Crystal, Space group, Functional, Remark, Result
NaAsF6, R-3, PBE0@PBE, -, calculated smallest direct gap 9.024 eV
vanadium oxide (VO3), R-3m, r2SCAN meta-GGA, doubtful, density of states within about 0.4 eV of the Fermi energy 0.382 states/eV per atom; largest local spin magnetic moment μ_spin 0.443 μ_B